- AgBi2SbTe4 (I4/mmm): BLYP (remark: doubtful: it includes the strain energy of another functional's geometry) formation energy referenced to the I4/mmm phases of AgSb$_{3}$Te$_{4}$ and AgBi$_{3}$Te$_{4}$ 4.162 meV per atom